| Formula | System | Method | Remark | Isotropic hyperfine parameter a for ²⁷Al [MHz] | Axial part b of the aluminum-27 hyperfine interaction (A∥ = A_iso + 2b) [MHz] |
|---|---|---|---|---|---|
| AlN (aluminum nitride) | C-Zr pair (C_{N}–Zr_{Al}), charge -1, spin 1/2, about Cs symmetry, nucleus: Al with 4 N at 1.84 to 1.90 Å, 3.22 Å from the atom with the most spin, mean of 2 alike | DD-PBE0 on HSE06 geometries | the isotropic part lacks core polarization | 46.5 | 2.18 |
| corundum (alumina) | N-Cu pair (N_{O}–Cuᵢ), charge +3, spin 3/2, about C1 symmetry, nucleus: Al with 5 O at 1.78 to 2.03 Å, 1 N at 1.99 Å and 1 Cu at 2.28 Å, 1.99 Å from the atom with the most spin | r²SCAN on HSE06 geometries | the isotropic part lacks core polarization | -9.11 | 0.92 |